Ti-site co-substituted α-PbO2-type TiO2 (1 Ca + 2 Ta, 8-f.u. cell), lowest-energy config. found, stress σ = 0 by r²SCAN+rVV10 (remark: this method missed its lab check; functionals give different forms of the α-PbO2-type cell; these methods wrongly put other TiO2 phases below rutile; the α-PbO2-type cell's phonons weren't tested) => total-energy difference (this phase minus rutile) -56.2 meV per formula unit
α-PbO2-type TiO2 supercell (12 formula units) containing 1 Pb on the Ti sublattice and 1 oxygen vacancy, lowest-energy config. found, stress σ = 0 by DFT (LDA) (remark: the same calculation in r2SCAN+rVV10 missed its lab check; the rutile cell is partly reconstructed; the rutile cell can't hold a distortion that may lower it; the α-PbO2-type cell is partly reconstructed; these methods wrongly put other TiO2 phases below rutile; the α-PbO2-type cell's phonons weren't tested) => total-energy difference (this phase minus rutile) -60.3 meV per formula unit